Simulation summary

According to PBE+D3(BJ), monoclinic LiAgN2O4 (Cm, no. 8) (remark: doubtful) has a hole conductivity effective mass (directional harmonic mean) of 2.391 mₑ. Experiment gives unstrained TiO2 (anatase, I41/amd) a hole mass of 0.8 m_e (298 K). At the PBEsol level, TiO2 (P42/nmc) (on the lattice of ZrO2) shows a hole conductivity effective mass (directional harmonic mean) of 1.181 mₑ. According to PBE, tetragonal MgCl2 (P4_2/mnm, no. 136) has a hole conductivity effective mass (directional harmonic mean) of 1.593 mₑ. According to PBEsol, HfZr3S8 (Pm) has a hole conductivity effective mass (directional harmonic mean) of 0.512 mₑ. According to r2SCAN, monoclinic ordered ZnS0.75Te0.25 (Cm, no. 8) (-3% (001) biaxial strain) (remark: doubtful) has a hole conductivity effective mass (directional harmonic mean) of 0.370 mₑ. At the PBE level, orthorhombic Ge3HfO8 (Immm, no. 71) shows a hole conductivity effective mass (directional harmonic mean) of 1.616 mₑ. According to r2SCAN, hexagonal BaAlBO3F2 (P-62c, no. 190) ([0001] axis strained by +1.5%, remaining dimensions unchanged) (remark: doubtful) has a hole conductivity effective mass (directional harmonic mean) of 4.720 mₑ. According to r2SCAN, Zn3InScO6 (R3m) (+2% uniaxial strain along [11-20]) has a hole conductivity effective mass (directional harmonic mean) of 1.307 mₑ, an E_strained − E_unstrained of 1.997 meV/atom and a longitudinal stress in uniaxial tension (+) or compression (−) of 2.584 GPa. According to LDA+U, orthorhombic TaNbV2O10 (Amm2, no. 38) (+3% (001) biaxial strain) (remark: doubtful) has a hole conductivity effective mass (directional harmonic mean) of 2.472 mₑ. At the r2SCAN level, Na2MoO4 (Cmcm) (on the lattice of Na2CrO4) shows a hole conductivity effective mass (directional harmonic mean) of 1.780 mₑ. At the r²SCAN+rVV10 level, orthorhombic K2LiVS4 (Fddd, no. 70) (-1% (001) biaxial strain) shows a hole conductivity effective mass (directional harmonic mean) of 1.519 mₑ. According to PBE+D3(BJ), tetragonal SnZnO2 (P4mm, no. 99) (pressure: 0.5 GPa) (remark: doubtful) has a hole conductivity effective mass (directional harmonic mean) of 0.983 mₑ.